DFT results

formula & space group & case & method & remark & result & observed \\
\hline
CS2 & P4_2/mnm & - & r2SCAN0 & - & theoretical smallest direct gap 5.003 eV & - \\
C10H6Tl2F4N4 & C2/m & at 1 GPa & GLLB-SC & - & theoretical smallest direct gap 2.681 eV & - \\
CdZn5Se4Te2 & P31m & - & PBEsol0 & - & theoretical smallest direct gap 2.335 eV & - \\
Cu3TaS3Te & R3m & +2% uniaxial strain along [1-100], other dimensions held & PBEsol & - & theoretical smallest direct gap 2.084 eV & - \\
Al5P2As2Sb & R3m & - & PBEsol & - & theoretical smallest direct gap 0.664 eV & - \\
MgPb3S2SeTe & I4mm & +0.8% axial strain in the [110] direction & r2SCAN0 & - & theoretical smallest direct gap 2.118 eV; optical transition energy (median) 4.562 eV & - \\
kawazulite (Bi2Te2Se) & - & +1.5% strain along [1-100], no Poisson relaxation & HSE06+D3 & - & theoretical smallest direct gap 0.618 eV; E_strain 2.172 meV per atom; uniaxial stress σ (positive in tension) 1.128 GPa & Bi2Te2Se (R-3m): band gap = 0.3 eV (n-type) \\
HfWO5 & Pm & +1% biaxial strain in the (001) plane & mBJ & - & theoretical smallest direct gap 2.188 eV & - \\
Sn3F8 & P2_1/c & - & HSE06 & - & theoretical smallest direct gap 4.639 eV & - \\
GaAl4N5 & I-4 & +1% uniaxial strain along [110] & DD-r2SCANH & - & theoretical smallest direct gap 5.683 eV & - \\
K2TlNbO4 & I-42m & - & GW (G0W0 from PBEsol) & - & theoretical smallest direct gap 5.113 eV & - \\
Ca2Ni2O5 & P4/mmm & +3.6% biaxial strain parallel to (110), zero out-of-plane strain & HSEsol & doubtful & theoretical smallest direct gap 0.797 eV & - \\